Simulation summary

formula & symmetry & case & method & calculated minimum vertical band gap [eV] & experiment \\
\hline
In$_{3}$Al$_{2}$P$_{3}$As$_{2}$ & Imm2 & lattice parameters set to Ga$_{3}$Al$_{2}$P$_{3}$As$_{2}$ values & HSE & 2.162 & - \\
cubic LaAlO3 & Pm-3m & - & r²SCAN & 4.139 & LaAlO3 (perovskite, R-3c): band gap = 5.6 eV \\